{"compound": "FrTl5I6", "space_group": "C2/m, #12", "method": "r2SCAN+rVV10", "mean Bader basin volume (Fr) [Å³]": 44.6, "mean Bader basin volume (Tl) [Å³]": 34.7, "mean Bader basin volume (I) [Å³]": 52.4}
{"compound": "Mg", "space_group": "R-3m, #166", "method": "r2SCAN", "colour CIELAB (L*)": 97, "colour CIELAB (a*)": 0.00, "colour CIELAB (b*)": 0.00, "colour CIELAB (C*)": 0.00}